Calculated properties

Compound & Space group & System & Method & Remark & Fermi contact hyperfine parameter a of ¹¹⁵In [MHz] & Axial component of the ¹¹⁵In hyperfine tensor, (A∥ − a_iso)/2 [MHz] \\
\hline
cubic In2O3 & - & magnesium-magnesium pair (Mg_In–Mg_In), charge -1, spin 1/2, on the In site with 6 O at a mean 2.18 Å and the In site with 6 O at a mean 2.19 Å, about C1 symmetry, nucleus: In with 6 O at 2.14 to 2.24 Å, 4.69 Å from the atom with the most spin & HSE & this charge is never the stable one; the isotropic part lacks core polarization & -36.3 & 2.17 \\
zinc-blende InP & F-43m & Ga on P's site, charge 0, spin 1, about C3v symmetry, nucleus: In with 4 P at 2.56 Å, 4.92 Å from the atom with the most spin, mean of 3 alike & HSE & the ground state is unsure; the isotropic part lacks core polarization & -12.5 & -0.42 \\